[DD-PBE0 on r2SCAN geometries] In atom inserted into amorphous Al2O3, Fermi level at mid-gap (remark: not checked against measurements; a learned potential made the glass): equilibrium charge state = 3 e
[HSE06 on r2SCAN geometries] an extra Ge atom in amorphous SiO2, Fermi level at mid-gap (remark: not checked against measurements; a learned potential made the glass; no lower charge was tried): equilibrium charge state = 1 e
[r2SCAN] an extra In atom in amorphous SiOCN with 11% H, Fermi level at mid-gap (remark: not checked against measurements; the glass is a bond-switching model): equilibrium charge state = 1 e
[DD-PBE0 on r2SCAN geometries] an extra Zn atom in amorphous AlN, Fermi level at mid-gap (remark: not checked against measurements; a learned potential made the glass; no lower charge was tried): equilibrium charge state = 2 e
[DD-PBE0 on r2SCAN geometries] Al atom inserted into amorphous Na2Si2O5, Fermi level at mid-gap (remark: not checked against measurements; a learned potential made the glass): equilibrium charge state = 3 e
[HSE06 on r2SCAN geometries] an extra K atom in amorphous La2O3, Fermi level at mid-gap (remark: not checked against measurements; a learned potential made the glass): equilibrium charge state = 1 e
[r2SCAN] single Mo interstitial in borosilicate glass containing four B per 15 Si atoms, Fermi level at mid-gap (remark: not checked against measurements; the glass is a bond-switching model): equilibrium charge state = 1 e
[DD-PBE0 on r2SCAN geometries] one extra Co atom in organosilicate glass (SiCOH) with a 1:1 methyl:Si ratio, Fermi level at mid-gap (remark: not checked against measurements; the glass is a bond-switching model; a higher charge may be more stable): equilibrium charge state = 1 e
[DD-PBE0 on r2SCAN geometries] Mo atom inserted into amorphous Ga2O3, Fermi level at mid-gap (remark: not checked against measurements; a learned potential made the glass; a higher charge may be more stable): equilibrium charge state = 4 e
[HSE06 on r2SCAN geometries] added Al atom in a-SiN:H (H content 20 at.%), Fermi level at mid-gap (remark: not checked against measurements; the glass is a bond-switching model; the guest binds to a flaw of the glass in some cells): equilibrium charge state = 1 e
[r2SCAN] one excess Mo atom in hydrogenated a-Si with 10% H, Fermi level at mid-gap (remark: not checked against measurements; a learned potential made the glass; no lower charge was tried): equilibrium charge state = 0.00 e
[HSE06 on r2SCAN geometries] Si (Fd-3m, No. 227), Si-site Te impurity at the 90-degree Shockley partial dislocation, Burgers vector 1/6⟨112⟩, line along ⟨110⟩, glide plane (111), core structure: glide set, with the double-period reconstruction, one defect per 15.4 Å of line (remark: not checked against measurements): equilibrium charge state q at the dislocation core for E_F = E_VBM + E_g/2 = 1 e, stable q (bulk site, E_F − E_V = E_g/2) = 2 e, +2/+1 charge-state transition energy at the dislocation core, referenced to the bulk valence band edge = 0.34 eV, +1/0 charge-state transition energy at the dislocation core, referenced to the bulk valence band edge = 0.66 eV, +2/+1 charge-state transition energy in the bulk crystal, away from the dislocation, referenced to the bulk valence band edge = 0.76 eV, +1/0 charge-state transition energy in the bulk crystal, away from the dislocation, referenced to the bulk valence band edge = 1.03 eV
[DD-PBE0 on r2SCAN geometries] one additional La atom in an amorphous SiOₓ network with x = 1.5, Fermi level at mid-gap (remark: not checked against measurements; the glass is a bond-switching model): equilibrium charge state = 1 e
[r2SCAN+rVV10 on r2SCAN geometries] Sn atom inserted into amorphous AlN, Fermi level at mid-gap (remark: not checked against measurements; a learned potential made the glass): equilibrium charge state = 1 e
[HSE06 on r2SCAN geometries] Mg atom inserted into amorphous Al2O3, Fermi level at mid-gap (remark: not checked against measurements; a learned potential made the glass): equilibrium charge state = 2 e
[DD-PBE0 on r2SCAN geometries] interstitially incorporated Li in H-containing amorphous SiBCN (8% H), Fermi level at mid-gap (remark: not checked against measurements; the glass is a bond-switching model; the guest binds to a flaw of the glass in some cells): equilibrium charge state = 1 e